{"formula": "intermetallic Sc₆PdCu₅", "sg": "Cmmm, no. 65", "xc": "r2SCAN", "colour CIELAB (L*)": 69, "colour CIELAB (a*)": 8, "colour CIELAB (b*)": 17, "colour CIELAB (C*)": 19}
{"formula": "manganese nitride (MnN)", "sg": "P6₃/mmc, no. 194", "xc": "r2SCAN", "colour CIELAB (L*)": 72, "colour CIELAB (a*)": 0.00, "colour CIELAB (b*)": 3, "colour CIELAB (C*)": 3}